Simulation summary

Crystal, Space group, Case, Theory, Remark, Result
RhSi, Pnma, "(010) surface, axes: 5.6 × 3.1 × 6.4 Å", rev-vdW-DF2, not checked against measurements, surface energy γ 2.0 J/m²
amorphous Si3N4 with surface densities of 4.3 NH2 and 4.3 NH per nm², -, "reaction N-H* + Si3H8 → N-SiH2(SiH3)* + SiH4, 10 Pa gas pressure, 1.16 nm² cell", transition-state theory on optB88-vdW//r²SCAN+rVV10, not checked against measurements; its edge-sharing tetrahedra may be unusually reactive; one patch of a glass that a learned potential made; other bonds change too; the slab has a lower form, activation energy from the local Arrhenius slope for gaseous product desorption at 250 °C 0.27 eV; log10 of the first-order rate constant for desorption of the gaseous product in s⁻¹ at 250 °C 12.1
"freestanding (100)-oriented film of θ-phase Al2O3 (C2/m, 6 cation layers thick)", -, "2×1 slab supercell, top and bottom each binding 2 HF per 33 Å² cell, (hkl) in the 11.8 × 2.9 × 5.6 Å setting", PBEsol on r²SCAN+rVV10 geometries, not checked against measurements; sensitive to the arrangement of H, abs(E_vac(top face) − E_vac(bottom face)) 0.00 eV
gaseous CH2Br⁺, -, "singlet, cation of: bromomethyl radical", ωB97X-D3(BJ), -, q_Hirshfeld(C) 0.21 e; Hirshfeld net atomic charge on each hydrogen 0.15 e; q_Hirshfeld(Br) 0.49 e
amorphous indium gallium zinc oxide with an atomic ratio of In:Ga:Zn = 10:1:1, -, "In atom (bonded to 6 O at 2.15 to 2.22 Å), melt-quench model no. 1, without defects", HSE06 on r²SCAN geometries, "such values missed their lab check, which had only other elements; a learned potential made the glass", ¹¹⁵In quadrupolar coupling constant C_Q -37 MHz
gas-phase dissociation NbO(OMe) → NbO + OCH3, -, -, B2GP-PLYP-D3(BJ)//ωB97X-D3(BJ), not checked against measurements, bond cleavage energy at 0 K 4.26 eV
"nitrogen-on-oxygen substitutional defect in InGaZnO4 (amorphous, 3 K/ps cooling)", -, "O site with Zn–O = 1.99 Å and In–O = 2.03, 2.05 Å before defect formation, EF = E_CBM, chemical potentials from ½N2 and ½O2", DD-PBE0, "a learned potential made the glass; not checked against measurements, and a related check on crystals missed; one site in one model", formation energy of the defect in the +1 charge state 6.20 eV; formation energy of the defect in the -1 charge state 3.45 eV
reaction Ti(CH3NCH2)* → Ti* + CH3NCH2* on Si-terminated C54-TiSi2(111), -, -, RPBE//rev-vdW-DF2, this method puts whole depositions too far uphill, "reaction energy E_rxn, non-interacting separate adsorbates 0.44 eV"
WO(C2H4)Cl3/W(110), -, -, optB88-vdW//rev-vdW-DF2, "the same calculation in rev-vdW-DF2 missed its lab check; a bond is so stretched that an adsorbate may be little more than its pieces; some starts fell apart, so it may be short-lived", "reaction energy of formation from solid tungsten and the gases CH4, HCl, H2O and H2 -3.97 eV"
"cleavage of hydrogen from surface-bound CH2C, with CHC and H both staying adsorbed, on CoSi2(111) terminated by silicon", -, -, harmonic transition-state theory on rev-vdW-DF2, this method missed its lab check on barriers, "base-10 logarithm of the forward reaction rate constant in s⁻¹ at 200 °C 2.0; base-10 logarithm of the forward reaction rate constant in s⁻¹ at 300 °C 3.8; base-10 logarithm of the forward reaction rate constant in s⁻¹ at 400 °C 5.0; log10 of the reverse rate coefficient in s⁻¹ per surface site at 300 °C, for unit coverages of the reacting species 4.4"
"initially bare α-MoO3(010), after adsorbing 5.4 HF per nm²", -, 1.29 nm² cell, r²SCAN+rVV10, "a rebuilt layer, which a real surface needn't reach; the slab may be too thin", mean net atomic charge (Bader) of added F with 1 Mo neighbours -0.60 e; mean F-Mo bond length for added F bonded to 1 Mo 1.856 Å
N_O in amorphous In-Ga-Zn-O (In:Ga:Zn = 1:3:2), -, "O site with Ga–O = 1.85 Å and In–O = 2.09, 2.09 Å before defect formation, EF = E_CBM, chemical potentials from ½N2 and ½O2", HSE06 (relaxed in HSE06), "a learned potential made the glass; not checked against measurements, and a related check on crystals missed; one site in one model", formation energy of the defect in the +1 charge state 5.34 eV; formation energy of the defect in the 0 charge state 4.74 eV
"hydroxylated monoclinic ZrO2(-111), with 4.5 bridging OH per nm²", -, "reaction O-[C3H9Si]* + MoO2Cl2 → O-MoO2Cl* + [C3H9Si]Cl at a full inhibitor layer of (dimethylamino)trimethylsilane (bound by SiMe3(NMe2) + H* → SiC3H9* + C2H7N; 3.0 per nm²), less one molecule per cell,, 1.33 nm² cell, gas at 10 Pa", transition-state theory on optB88-vdW//r²SCAN+rVV10, not checked against measurements; with estimated vibrations, "log10 of the net turnover frequency in s⁻¹ at 250 °C, neglecting competing reactions -1.3; log10 of the net turnover frequency in s⁻¹ at 400 °C, neglecting competing reactions 1.2; log10 of the net turnover frequency in s⁻¹ at 550 °C, neglecting competing reactions 0.8"
step in which adsorbed MoOCl4 and adsorbed SiH3 react to give adsorbed MoOCl3 and adsorbed SiH3Cl on Si-terminated Mo5Si3(110), -, -, RPBE//rev-vdW-DF2, further bonds break past the saddle, activation energy relative to the separately adsorbed reactants 1.67 eV
O-loss channel forming SeO2⁻ in DEA to gaseous SeO3, -, -, PBE0-D3(BJ)//ωB97X-D3(BJ), not checked against measurements, reaction threshold energy from thermochemistry at 0 K 0.06 eV
the gas-phase reaction AlHCl2 → AlHCl + Cl, -, -, CCSD(T)//PBE0-D3(BJ), not checked against measurements, molar enthalpy of reaction at 298 K 490.0 kJ/mol
O-loss channel forming NbBr2⁻ in DEA to gaseous NbOBr2, -, -, B2GP-PLYP-D3(BJ)//ωB97X-D3(BJ), not checked against measurements; a ground state's spin is unsure, reaction threshold energy from thermochemistry at 0 K 5.98 eV
fluorinated (10-10) facet of wurtzite-phase ZnO carrying 11.9 F per square nanometre, -, "ligand transfer F* + TiCl4 → Cl* + TiFCl3, which hands Cl to a top Zn atom (originally bonded to 4 F and 1 O), simulation cell with a 1.34 nm² cross-section parallel to the surface", RPBE//r²SCAN+rVV10, "not checked against measurements; a ligand has nearly transferred in the adsorbed state; the surface is metastable, as it has a lower form", reactant adsorption energy before reaction (negative means binding) 1.25 eV
Si(111) with one H bonded to every outermost Si atom, -, "etch step (*Si)GeHCl2 → *SiCl + GeHCl(g) (GeHCl leaving), simulation cell with a 1.15 nm² cross-section parallel to the surface", transition-state theory on r²SCAN+rVV10, this method missed its lab check on barriers; the products lie above the transition state, log10(k/s⁻¹) for barrier crossing at 25 °C -9.5; log10(k/s⁻¹) for barrier crossing at 250 °C 0.2; log10(k/s⁻¹) for barrier crossing at 600 °C 5.3
gaseous AlH(tBu), -, name: (tert-butyl)hydridoaluminium, B2GP-PLYP-D3(BJ)//ωB97X-D3(BJ), -, adiabatic ionisation potential (AIP) 6.34 eV
IrP2, P21/c, -, rev-vdW-DF2, not checked against measurements, "ΔHf(298 K) from Ir(s) and P(s, black), harmonic approximation -0.734 eV atom⁻¹"
4H-SiC, P63mc, "Y on C's site, 4H polytype, quasi-cubic (k) C site, charge +3, Y relaxed off the site, like an interstitial beside a vacancy, no free-carrier scattering, 1e20 defects/cm³, 300 K, relaxation-time approximation", HSE06 (partly with r²SCAN force constants) + T-matrix and Boltzmann transport, "the same calculation in r2SCAN missed its lab check on dopants that give free carriers; the defect's scattering is probably a little low; from a small supercell, whose images affect the defect strongly", frequency up to which the spectral thermal conductivity integrates to 50% of κ_lat 2.1 THz; MFP at the 50% point of the phonon thermal conductivity accumulation function 2800 nm
"hydroxylated α-cristobalite SiO2(101) (single silanols, 4.9 OH/nm²)", -, "band of the skeletal bend at CH bonded to two C and Hf (mixed with the skeletal bend at Hf bonded to five C, two N and O; bend of CH bonded to two C and Hf; the higher in wavenumber of 2 such; 2 modes per cell) at the reacting site before the step O-Hf(C5H5)(NMe2)2* → O-HfH(C5H5)(NMe2)* + MeN=CH2 (earlier: HfCp(NMe2)3 binds at O-H and loses NMe2 as HNMe2), cell covering 1.6 square nanometres", r²SCAN+rVV10, not checked against measurements, surface-normal component of the infrared intensity per cell 0.3 km/mol
amorphous In-Ga-Zn oxide (In:Ga:Zn = 2:2:1), -, "O atom (bonded to 2 In and 1 Ga; 2.67 Å from the defect) at interstitial H (charge -1; as H on metal; nearest metals Ga at 1.5 Å, Ga at 2.5 Å, In at 2.6 Å, In at 3.0 Å and In at 3.1 Å)", HSE06 on r²SCAN geometries, such values missed their lab check; a learned potential made the glass; usually not the lowest form at this charge; includes a lasting rearrangement of the glass, ¹⁷O quadrupolar coupling constant C_Q 5.04 MHz
adsorbed NH2 on Rh(111) (cyclopentadienyl precoverage 1.9 nm⁻²), -, 1.57 nm² of surface per periodic cell, rev-vdW-DF2, this method missed its lab check on clean surfaces; the clean surface's cell may differ in width, change in adsorption energy relative to the clean surface (positive = weaker binding) 0.17 eV
free-standing (001) slab of polar orthorhombic (Pca21) Hf0.5Zr0.5O2 with 6 cation layers, -, "polar c axis, alternating Hf and Zr planes, 1×2 supercell, 1 OH⁻ adsorbed on the positive surface and 1 H⁺ on the negative surface per 53 Å² cell", r²SCAN+rVV10, not checked against measurements, "polar displacement at the film centre normalised to bulk, projected on the bulk polarisation direction 58 %; abs. IP polar displacement, cations vs. anions, film center 0.013 Å; mid-slab polar offset of cations from anions in the direction of the positive surface 0.169 Å"
bare W(110) surface versus an amorphous Si3N4 surface with 4.3 NH2 per nm² and 4.3 NH per nm², -, "initial uptake of tetrakis(dimethylamido)hafnium after the inhibitor 1,3-dimethylimidazol-2-ylidene (100 Pa; a layer with a one-molecule gap in each cell wherever it stays), at 10 Pa precursor", transition-state theory on optB88-vdW//r²SCAN+rVV10 (no better than guessing on published processes), "r2SCAN+rVV10 missed its lab check on sticking probabilities; first steps on ideal surfaces, not a film's selectivity; one patch of a glass that a learned potential made; the slab has a lower form; this approach missed its lab check on selectivity; uptake on W(110) is rough", log10[uptake rate on W(110) / uptake rate on Si3N4] at 150 °C -4.6; log10[uptake rate on W(110) / uptake rate on Si3N4] at 250 °C -4.1; log10[uptake rate on W(110) / uptake rate on Si3N4] at 350 °C -3.5
polar orthorhombic (Pca21) ZrO2 with N on 3.12% of the anion sites and H on 3.12% of the anion sites, -, "Zr32O60N2H2 supercell, zero stress", r²SCAN+rVV10, not checked against measurements, unit-cell edge length a 5.265 Å; b-axis length 5.062 Å; lattice constant c 5.098 Å
"F-doped Ru(10-10) (one substitutional dopant, site 3.0 Å below the surface)", -, -, BEEF-vdW on rescaled rev-vdW-DF2 geometries, the same calculation in rev-vdW-DF2 missed its lab check on pure metals, "substitution energy of F for Ru (F referenced to gas-phase HF minus ½ H2, Ru to solid Ru) 4.33 eV; seg. energy (ref. like site at depth 4.6 Å, negative favors this site) 0.01 eV"
gas-phase dissociative electron attachment e⁻ + Ru(CO)4(CNMe) → Ru(CO)4 + CNMe⁻ (as loosely held pieces), -, CNMe: methyl isocyanide, ωB97M-V//ωB97X-D3(BJ), not checked against measurements, reaction threshold energy from thermochemistry at 0 K 1.79 eV
a-InZnO (In:Zn = 5:1), -, "O atom (neighbours Zn at 2.01 Å (which has 4 O), In at 2.09 Å (6 O), In at 2.13 Å (6 O), In at 2.35 Å (6 O)), melt-quench model no. 1, without defects", DFT (r2SCAN), not checked against measurements; a learned potential made the glass, "O 1s binding energy shift in the initial-state approximation, relative to the O mean in the pristine film 0.09 eV"
GaN, #186, "WZ, isotropic in-plane tensile strain in (10-10), out-of-plane σzz = 0", DFT (r2SCAN), -, separation of the gallium–nitrogen neighbours most extended by the load when biaxially strained by 0% 1.955 Å; separation of the gallium–nitrogen neighbours most extended by the load when biaxially strained by 0.8% 1.966 Å; separation of the gallium–nitrogen neighbours most extended by the load when biaxially strained by 2% 1.983 Å; separation of the gallium–nitrogen neighbours most extended by the load when biaxially strained by 4% 2.016 Å; separation of the gallium–nitrogen neighbours most extended by the load when biaxially strained by 6% 2.051 Å; separation of the gallium–nitrogen neighbours most extended by the load when biaxially strained by 8% 2.091 Å